Calculated properties

Ti5B6 [Cmmm, #65] was studied in r²SCAN, where its interband ε_2 at 0.5 eV equals 37, its interband ε_2 at 0.75 eV equals 30, its interband ε_2 at 1 eV equals 26, its interband ε_2 at 1.25 eV equals 18, its interband ε_2 at 1.5 eV equals 17 and its interband ε_2 at 2 eV equals 16.

Ca2Pd3AuGa4 [P-4m2, #115] was studied in r²SCAN, where its interband ε_2 at 3 eV equals 3.8 and its interband ε_2 at 5 eV equals 5.5.

MgHfRh2 [P4/mmm, #123] was studied in r²SCAN, where its interband ε_2 at 3 eV equals 11 and its interband ε_2 at 5 eV equals 14.

Within r2SCAN+U, BaLa3Mn4O12 [Im-3m, #229] is found to have an interband ε_2 at 3 eV of 0.60 and an interband ε_2 at 5 eV of 3.4.